First-principles data

rhombohedral dibismuth triselenide, interstitial arsenic atom (As(i))
functional: DD-RSH-CAM
d_min(As–Se), q = +3: 2.68 Å
d_min(As–Se), q = -1: 2.34 Å